First-principles data

compound; space group; case; method; volume strain ε_V [%]
In2SbAs; P-6m2; at 1 GPa; DFT (r2SCAN); -1.619